{"compound": "CuO", "space_group": "F-43m", "system": "+2.4% uniaxial strain along [110]", "method": "LDA", "density of states within about 0.2 eV of the Fermi energy [states/eV per atom]": 1.115, "Fermi velocity averaged over the Fermi surface [10⁵ m/s]": 2.895, "ΔE vs. the undeformed cell [meV atom⁻¹]": 0.955, "uniaxial stress σ (positive in tension) [GPa]": 1.333}
{"compound": "ScMnCuPt", "space_group": "F-43m", "method": "HISS", "density of states within about 0.2 eV of the Fermi energy [states/eV per atom]": 0.411, "spin polarisation near the Fermi level [%]": -1.83, "isotropic shear modulus μ (Hill approximation) [GPa]": 44.71, "Hill-averaged Young's modulus [GPa]": 119.2, "second-order elastic constant C11 [GPa]": 149.8, "second-order elastic constant C12 [GPa]": 103.6}
{"compound": "BaCuAs2", "space_group": "Cmcm", "system": "-1% biaxial strain parallel to (001)", "method": "LDA", "density of states within about 0.2 eV of the Fermi energy [states/eV per atom]": 0.346}
{"compound": "Ni2CuGa", "space_group": "P4/mmm", "method": "HSEsol", "density of states within about 0.2 eV of the Fermi energy [states/eV per atom]": 0.205}
{"compound": "Co2AlSi2", "space_group": "P-3m1", "method": "OFR2", "density of states within about 0.2 eV of the Fermi energy [states/eV per atom]": 0.294}
{"compound": "PdSn2", "space_group": "Fm-3m", "system": "+3% strain applied along the [001] axis", "method": "HSE06", "remark": "doubtful: the k-mesh, or the interpolation on it, may be too coarse", "density of states within about 0.2 eV of the Fermi energy [states/eV per atom]": 0.325, "ΔE vs. the undeformed cell [meV atom⁻¹]": 1.470, "uniaxial stress σ (positive in tension) [GPa]": 1.197}
{"compound": "CuAu2InSb2", "space_group": "P-4m2", "method": "PBEsol", "density of states within about 0.2 eV of the Fermi energy [states/eV per atom]": 0.327, "free-carrier plasma energy averaged over all directions [eV]": 4.632, "intraband plasma frequency ωp (E ∥ ab) [eV]": 4.537, "c-axis Drude plasma frequency [eV]": 4.816, "mean ρ0 × λ over crystal directions [10⁻¹⁶ Ω m²]": 17.88, "ρ0λ within the basal plane [10⁻¹⁶ Ω m²]": 18.31}
{"compound": "distrontium copper trioxide (Sr2CuO3)", "space_group": "Immm", "system": "+1% strain applied along the [001] axis", "method": "PBEsol", "density of states within about 0.2 eV of the Fermi energy [states/eV per atom]": 0.118, "ΔE vs. the undeformed cell [meV atom⁻¹]": 0.793, "uniaxial stress σ (positive in tension) [GPa]": 1.762}